Calculated properties

When the point defect Fe_{Al} in cubic RuAl (space group Pm-3m) is calculated with PBEsol (remark: not checked against measurements), the ΔEf relative to the most stable Fe site (Ru-rich limit set by E_f = 0 for a native defect) is 0.00 eV, the ΔEf relative to the most stable Fe site (Al-rich limit set by E_f = 0 for a native defect) is 0.84 eV and the formation energy above that of the most favorable Fe site, for chemical potentials at the middle of their allowed range is 0.00 eV. We ran r2SCAN on Fe on Al's site in CuAl2 (space group I4/mcm) (remark: not checked against measurements) and found that its ΔEf relative to the most stable Fe site (Cu-rich limit set by E_f = 0 for a native defect) is 0.00 eV, its ΔEf relative to the most stable Fe site (Al-rich limit set by E_f = 0 for a native defect) is 1.32 eV and its formation energy above that of the most favorable Fe site, for chemical potentials at the middle of their allowed range is 0.65 eV. When the point defect Fe_{Al} in cubic NiAl (space group Pm-3m) is calculated with r2SCAN (remark: not checked against measurements), the ΔEf relative to the most stable Fe site (Ni-rich limit set by E_f = 0 for a native defect) is 0.00 eV, the ΔEf relative to the most stable Fe site (Al-rich limit set by E_f = 0 for a native defect) is 1.30 eV and the formation energy above that of the most favorable Fe site, for chemical potentials at the middle of their allowed range is 0.27 eV.